DFT results

DFT-HSE06 predicts that calcium fluoroberyllate (space group I41/amd) has a theoretical minimum direct energy gap of 10.37 eV and a theoretical fundamental gap including spin–orbit effects of 10.37 eV.
r2SCAN+rVV10 gives Hf2PS2 (space group R-3m) a N(E_F) with SOC of 0.27 per eV per atom and a cohesive energy per atom with spin-orbit coupling (SOC) of 6.09 eV/atom.
DFT-r2SCAN predicts that Y2Mn3Al (space group R-3m) has a largest magnetic moment from the spin density integrated over an atomic sphere of 3.91 μ_B.
DFT-r2SCAN predicts that YMgZn (space group P63/mmc) has an average Bader charge of Y of 1.41 e, an average Bader charge of Mg of 1.03 e and an average Bader charge of Zn of -2.44 e.
r2SCAN+U+rVV10 predicts that CuIBr (space group P21/c) has a bare Drude plasma energy of 3.02 eV, a lowest bare plasma energy over all polarisations of 0.56 eV, a lowest plasmon frequency of 3.60 eV, a width of the transparency window above the plasmon of 1.57 eV, a LSPR quality factor −ε′/ε″ (λ = 633 nm) of 0.47 and an α_s (opaque sample) of 65 %.
r2SCAN+rVV10 predicts that Y3RuI3 (space group P21/m) has a single-crystal elastic constant C46 of -1.1 GPa.
DFT-r2SCAN predicts that La2IrPdGe4 (space group Amm2) has a single-crystal elastic constant C11 of 158 GPa, a single-crystal elastic constant C12 of 71.1 GPa, a single-crystal elastic constant C13 of 95.2 GPa, a single-crystal elastic constant C22 of 148 GPa, a single-crystal elastic constant C23 of 69.2 GPa and a single-crystal elastic constant C33 of 172 GPa.
DFT-r2SCAN predicts that SrCaSi (space group P-62m) has a DOS(E_F) of 0.006 per eV per atom.